First-principles data

## Hf(MeCp)2Me(OMe) adsorbed on amorphous SiO2 with 4.1 F per nm², coverage 0.69 per nm², intact
RPBE-D3//r2SCAN+rVV10 results
remark: not checked against measurements; partly dissociated, with a bond stretched by over 18%; one small patch, and a learned potential made the glass; the surface is metastable, as it has a lower form
adsorption energy E_ads (negative = exothermic): -0.46 eV